Task: estimate the HISS result for trigonal NiCo2Fe3 (11-20) (space group P3m1) (4.9 Å thick film) (remark: not the ground state).
Answer: theoretical bandgap energy 0.00 eV

Q: What does N12 give for monoclinic Ni5Pd2Pt2 (100) (space group C2/m) (5.2 Å thick film)?
A: The theoretical bandgap energy is 0.00 eV.

Task: estimate the HSE06 result for triclinic LiC2HO2 (010) (space group P-1) (9.4 Å thick film).
Answer: theoretical bandgap energy 4.74 eV

Q: What does HSE06 give for the (110) surface of Mg2Sc2MnS6 (space group C2/m) (15.7 Å film)?
A: The theoretical bandgap energy is 2.37 eV.